First-principles data

the intermediate in the aqueous cleavage of the Ta-N bond of TaO(OH)2-NHTaO(OH)2 (a cluster model of the oxidised surface of a nitride of Ta) by HCl, 3 further explicit waters, etchant at 1 mol/L, its parts already together, a path on which the metal first binds the new group; at this point: with the bond whole and a new group other than water on the metal by ωB97M-V/SMD//B3LYP-D4 => Ta-N WBO (bond to leaving group) 0.51, IAO atomic charge at the Ta centre 1.79 e, IAO charge q(N) of the leaving atom -0.94 e, new-bond Ta–Cl Wiberg index 0.64